Computed values

Mn substituting for one Ru atom 2.3 Å beneath the stepped Ru(10-15) surface was studied in rev-vdW-DF2, where its vertical position of Mn above the clean surface's outermost atoms equals -2.30 Å, its Mn displacement from the ideal lattice site equals 0.02 Å, its Mn–Ru nearest-neighbour distance equals 2.47 Å, its Bader effective charge of Mn equals 0.51 e and its max. host atom displacement equals 0.08 Å.